Simulation summary

crystal & space group & case & observed & theory & result \\
\hline
orthorhombic BaAg2SiO3Se & Cmm2, No. 35 & +1% (100) biaxial strain & - & HSE06 hybrid DFT & lattice constant a 7.887 Å; lattice constant b 9.455 Å; lattice constant c 7.942 Å; density 5.699 g/cm³; mean distance to the nearest neighbour 2.040 Å; shortest distance from Ba to its first shell of neighbours 2.648 Å \\
Zn2Ga3AlO8 & R-3m & - & - & r2SCAN meta-GGA & lattice constant a 5.874 Å; lattice constant c 14.27 Å; density 5.785 g/cm³; mean distance to the nearest neighbour 1.948 Å; shortest distance from Ga to its first shell of neighbours 1.979 Å; longest distance from Ga to its first shell of neighbours 1.996 Å \\
Hf6CoSe2 & P-62m & +1.6% uniaxial strain along [1-100] & - & r2SCAN meta-GGA & lattice constant a 7.520 Å; lattice constant c 3.475 Å; density 12.69 g/cm³; mean distance to the nearest neighbour 2.699 Å; shortest distance from Co to its first shell of neighbours 2.513 Å; longest distance from Co to its first shell of neighbours 2.527 Å \\
Hf3Ge2 & P4/mbm & at 5 GPa & Hf3Ge2 (U3Si2 type, P4/mbm) at ambient pressure: a = 7.06, c = 3.72 Å & r2SCAN meta-GGA & lattice constant a 7.055 Å; lattice constant c 3.643 Å; density 12.47 g/cm³; mean distance to the nearest neighbour 2.671 Å; shortest distance from Ge to its first shell of neighbours 2.598 Å; longest distance from Ge to its first shell of neighbours 2.810 Å \\